Task: estimate the r2SCAN result for Ba2 Bi1 Hf1 O6 in I4/m.
Answer: Ba 5p orbital occupancy per atom 5.9, centroid of the occupied Ba 5p PDOS (EF = 0) -12.20 eV, Bi 6s orbital occupancy per atom 1.4, centroid of the occupied Bi 6s PDOS (EF = 0) -9.05 eV, Bi 6p orbital occupancy per atom 1.2 and centroid of the occupied Bi 6p PDOS (EF = 0) -5.25 eV

Q: What does r2SCAN+U give for Cr1 O4 Sr2 in Pna21?
A: The Cr 3d orbital occupancy per atom is 4.0, the DOS-weighted average of E − E_VBM over occupied Cr 3d states is -3.68 eV, the O 2p orbital occupancy per atom is 5.1 and the DOS-weighted average of E − E_VBM over occupied O 2p states is -3.55 eV.

Task: estimate the r2SCAN+rVV10 result for Al1 Mn1 Te4 in P2/m.
Answer: Mn 3d orbital occupancy per atom 5.5, centroid of the occupied Mn 3d PDOS (EF = 0) -3.18 eV, Al 3p orbital occupancy per atom 2.0, Te 5s orbital occupancy per atom 1.8, centroid of the occupied Te 5s PDOS (EF = 0) -10.98 eV and Te 5p orbital occupancy per atom 4.3

Task: estimate the r2SCAN result for Ga1 Mg1 Na1 O12 S3 in R3c.
Answer: O 2p orbital occupancy per atom 4.9 and DOS-weighted average of E − E_VBM over occupied O 2p states -3.10 eV